* boron arsenide in F-43m, (111) equi-biaxial tensile straining with free Poisson relaxation perpendicular to the plane: HSE06 on r2SCAN geometries (remark: not checked against measurements) ideal strength under biaxial loading estimated at the strain where the r2SCAN stress–strain curve peaks 29.8 GPa
* CoAl in Pm-3m, in biaxial tension in (100), equal strains in the plane, free along its normal: DFT-PBEsol (remark: not checked against measurements; in r2SCAN an instability sets in before the peak) theoretical biaxial strength at the first true-stress peak 32.8 GPa, engineering strain at the ideal biaxial strength 24 %